Calculated properties

formula; space group; case; method; remark; result; lab value
orthorhombic Mg3SeS2; Immm; vacancy on the Mg sublattice (VMg), under growth conditions most conducive to the defect, on the 2a site at (0, 0, 0); r2SCAN with HSE06 band edges; further charges may be stable; E_form (E_F at midgap) 0.40 eV; -
CdI2-type nickel(IV) oxide; -; Cl-for-O substitution (ClO), chemical potentials set by the host's decomposition products; r2SCAN+rVV10 with HSE06 band edges; -; "formation energy at the VBM for charge state +1 0.83 eV; formation energy at the VBM for charge state 0 2.50 eV; formation energy at the VBM for charge state -1 4.60 eV"; -
monoclinic YAl7N8; Cm; (001) face, top layer YAlN2, then Al2N2 and, on the other side, top layer Al2N, then N; r2SCAN; -; "mean surface excess energy per unit area 1.62 J/m^2; offset of occupied surface levels above the VB edge 0.61 eV; energy of the lowest unoccupied surface state below the CBM 1.57 eV; azimuthally averaged mean surface stress (tensile > 0) 0.5 N/m"; -
orthorhombic MnSiON; Pca21; (001) face, top layer O, then MnN and, on the other side, top layer Si, then MnN; r2SCAN; -; azimuthally averaged mean surface stress (tensile > 0) 1.8 N/m; -
monoclinic Nb2O5 (niobia); C2; (001) face, top layer O, then Nb, from the bulk band edges; r2SCAN; -; conduction band minimum below the vacuum level 6.65 eV; Nb2O5 (phase not stated): electron affinity = 4.33 eV
Ca3Si8P14; P21/c; -; r2SCAN; -; V/N 20.6 Å^3/atom; -
orthorhombic Ba2AsSe3Br; Pnma; -; r2SCAN+rVV10; -; "ΔE_hull 0.0 meV/atom; E_coh per atom 4.13 eV atom⁻¹; crystal density 5.09 g cm⁻³"; -
tetragonal Sc3CuO; P4/mbm; (101) face, top layer Sc, then ScCuO; r2SCAN; -; Δz of surface Sc (positive away from the slab center) 0.05 Å; -